First-principles data

Fe2O3, (100) film, about 10 Å thick, with Co for the outermost Fe
functional: DFT-HSE06
ionisation energy: 6.23 eV

AsS2 [C2], ultrathin sheet, 1 monolayer
functional: HISS
ionisation energy: 6.68 eV

Ca2MgSe3 [Immm], (100) surface, 6.1 Å film
functional: DFT (LDA)
ionisation energy: 4.23 eV

K2HOCl [P21/m], (100) surface, 12.1 Å film
functional: HISS
ionisation energy: 6.25 eV

CaY2Se4 (calcium yttrium selenide) [Imma], (110) slab, 5.8 Å thin film
functional: DFT-HSE06
ionisation energy: 5.95 eV

CaB2C2 [I4/mcm], (100) surface, 8.0 Å film
functional: DFT-PBEsol
ionisation energy: 5.17 eV

NaTaN2 [I-42d], (110) surface, 3.8 Å film
functional: r²SCAN+D3(BJ)-ATM
ionisation energy: 4.07 eV

CaSe2O5 (001) [C2/c], 10.7 Å thin film
functional: DFT-r2SCAN
ionisation energy: 6.79 eV